With r2SCAN+D4, we obtain for triclinic C<sub>8</sub>H<sub>6</sub>Cl<sub>4</sub> (space group No. 2) a volume of 13 Å^3/atom.

With r2SCAN, we obtain for cubic AgPdSc<sub>2</sub> (space group No. 225) a volume of 19 Å^3/atom.

With SevenNet-l3i5+D3(BJ) (machine-learned potential), we obtain for Mg2SeS (space group Pmc21) a volume of 24 Å^3/atom.

With rev-vdW-DF2, we obtain for triclinic AlSe<sub>2</sub> (space group No. 1) a volume of 24 Å^3/atom.